Simulation summary

With r2SCAN, of the electrons alone, at long wavelengths, we obtain for Rb2PbF6 (space group P-3m1) a refractive index of 1.500 and a birefringence of 0.025.

With r2SCAN, of the electrons alone, at long wavelengths, we obtain for trigonal K2SnF6 (space group P-3m1, No. 164) a refractive index of 1.435 and a birefringence of 0.012.

With PBEsol, of the electrons alone, we obtain for cubic LiTaF6 (space group Fm-3m, No. 225) a refractive index of 1.431 and a birefringence of 0.000.

Calculations on Cs2SnF6 (space group P-3m1) with r2SCAN, of the electrons alone, at long wavelengths yield a refractive index of 1.485 and a birefringence of 0.020.

Calculations on double perovskite Ba2YBiO6 (space group Fm-3m, No. 225) with r2SCAN, of the electrons alone, at long wavelengths yield a refractive index of 2.080 and a birefringence of 0.000.

With r2SCAN, of the electrons alone, at long wavelengths, we obtain for NaSbF6 (space group Fm-3m) a refractive index of 1.308 and a birefringence of 0.000.

With PBEsol, of the electrons alone, we obtain for cubic ZnSnF6 (space group Fm-3m, No. 225) a refractive index of 1.492 and a birefringence of 0.000.

With r2SCAN, of the electrons alone, at long wavelengths, we obtain for cubic K2LiAlF6 (space group Fm-3m, No. 225) a refractive index of 1.420 and a birefringence of 0.000. In the lab, K2LiAlF6 (phase not stated) shows a refractive index of 1.391 (at 589 nm, middle principal value).

Calculations on HgBeTe2 (space group I-42d) with r2SCAN, of the electrons alone yield a refractive index of 3.085 and a birefringence of 0.164.